PBEsol on r2SCAN+rVV10 geometries predicts that a w-Al₀.₆₇Sc₀.₃₃N(0001) capacitor (Mo(110) electrodes, shorted, V = 0) (8 cation planes thick, ordered alloy with zigzag chains of the rarer cation, bcc Mo strained to fit the film, abrupt single-domain model, with Nb in place of the metal of the electrode's first plane at its top interface, polarized away from the top interface) (remark: not checked against measurements) has a ΔΦ_B,n,top relative to the unmodified interface of -0.32 eV.

LDA on r2SCAN+rVV10 geometries gives a shorted capacitor of polar (Pca21) Hf0.5Zr0.5O2 (001) between Ti-ended TiN(111) electrodes (8 cation planes thick, ordered alloy, rock-salt TiN strained to fit the film, abrupt single-domain model, polarization counted from cubic fluorite, with Ru in place of the metal of the electrode's first plane at its top interface, polarized away from the top interface) (remark: not checked against measurements; the film became distorted at an interface; the reference film became distorted at an interface) a ΔΦ_B,n,top relative to the unmodified interface of 0.35 eV.

PBEsol on r2SCAN+rVV10 geometries gives an orthorhombic (Pca2_1) Hf₀.₅Zr₀.₅O₂(001) ferroelectric capacitor with Mo(110) electrodes at zero bias (8 cation planes thick, ordered alloy, bcc Mo strained to fit the film, abrupt single-domain model, polarization counted from cubic fluorite, with Ta in place of the metal of the electrode's first plane at its top interface, polarized away from the top interface) (remark: not checked against measurements) a ΔΦ_B,n,top relative to the unmodified interface of -0.23 eV.